DFT results

According to RPBE on rescaled r2SCAN geometries, cleavage along a (100) plane doped with Zn at Cu sites in Cu [No. 225] (3.92 Zn per nm² or 1 per 4 primitive cells of the plane, neutral cell, cut between atomic planes 1.79 Å apart) (remark: not checked against measurements) has a change in unrelaxed cleavage energy per Zn atom with respect to the pristine crystal of -0.22 eV, an ideal cleavage strength (rigid separation, estimated at the opening where the r2SCAN stress peaks) of 17.2 GPa and a peak traction change Δσ_max/σ_max,0 relative to the pure crystal (estimated at the r²SCAN peak opening) of -5.5 %.